r2SCAN+U predicts that KNi2Al2Ge2SbO12 (P-1) has a largest site-resolved magnetic moment of 1.70 μB, a saturation magnetic polarisation Js of 0.00 T and a min(E_non-FM) − EFM of -2 meV per magnetic atom.